| Compound | System | Functional | Remark | NQCC C_Q for ¹⁷O [MHz] |
|---|---|---|---|---|
| a-In–Ga–Zn–O with cation ratio In:Ga:Zn = 1:2:1 | O atom (bonded to 2 Ga and 1 Zn; 3.85 Å from the defect) at interstitial H (charge -1; as H on metal; nearest metals Zn at 1.5 Å, Ga at 2.1 Å, In at 3.3 Å, Zn at 3.4 Å and Ga at 3.5 Å) | LAK on r2SCAN geometries | such values missed their lab check; a learned potential made the glass; usually not the lowest form at this charge; includes a lasting rearrangement of the glass | 5.68 |